DFT results

TaV<sub>3</sub>Co<sub>2</sub> (No. 42) by HSEsol → N(E) within ~0.4 eV of E<sub>F</sub> 0.655 states/eV per atom, ΔE<sub>mix</sub> vs. I4/mcm Ta<sub>2</sub>Co and I4/mcm V<sub>2</sub>Co 30.54 meV per atom
In<sub>4</sub>AlP<sub>4</sub>Sb (No. 8) by sX-LDA → calculated bandgap energy 0.00 eV
BaPdS<sub>2</sub> (No. 63), (110) facet, thickness t = 11.3 Å by HSEsol → calculated bandgap energy 1.65 eV
YPdAs2 (C2/m), neutral H interstitial, 32-atom cell, from the pure elements by r²SCAN (remark: doubtful: the cells may differ in a second way, such as a distortion that only some of them made, so their differences needn't come from the stated change) → energy of formation 0.42 eV
ZrTi2Nb2N5 (I4mm), (110) surface, 6.5 Å film by r²SCAN → calculated bandgap energy 0.00 eV
Hf3Mn2Pd (P4/mmm), (110) surface, 9.0 Å film by GGA-PBEsol → magnetic moment per atom 0.29 μB/atom
Fe<sub>2</sub>Pt<sub>3</sub>Al (No. 65), (010) facet, thickness t = 5.8 Å by GGA-PBEsol → average nearest-neighbor distance 2.584 Å, slab thickness d between the centres of the outermost atoms 4.114 Å, minimum interatomic distance 2.570 Å
TlHBr<sub>2</sub>, (100)-oriented slab, approximately 7 Å thick, indexed in the ordered unit cell, with Cl on the outermost Br sites by DFT-LDA → calculated minimum direct energy gap 2.716 eV